Task: estimate the DFT (r2SCAN) result for ZrNi4Au (space group F-43m).
Answer: log moment slope with log volume 4.99 and hydrostatic bulk modulus 200 GPa

Q: What does DFT (r2SCAN) give for TiFeRuRh (space group F-43m)?
A: The wavelength (dip in reflectance) is 400 nm and the reflectance (dip in reflectance) is 58 %.

Task: estimate the DFT (r2SCAN) result for LiCrN2 (space group Pna21).
Answer: site moments (Cr) 1.01 μB

Task: estimate the DFT (r2SCAN) result for Sr2C3 (space group Fdd2) (remark: elastically unstable).
Answer: elastic constant (C11) 115 GPa, elastic constant (C12) 64.8 GPa, elastic constant (C13) 16.2 GPa, elastic constant (C22) 101 GPa, elastic constant (C23) 32.7 GPa and elastic constant (C33) 92.8 GPa